First-principles data

Ca3Al2(SeO3)6 (space group R-3c), at 600 K | r²SCAN | cubic force at classical thermal amplitudes (% of harmonic): 21 | percentage contribution of four-phonon processes to the scattering of heat-carrying phonons: 7 | percentage of κ_lat carried by phonon coherences: 32
AgInTeSe (space group I212121), at 300 K | r2SCAN+rVV10 | cubic force at classical thermal amplitudes (% of harmonic): 25 | percentage contribution of four-phonon processes to the scattering of heat-carrying phonons: 35 | percentage of κ_lat carried by phonon coherences: 15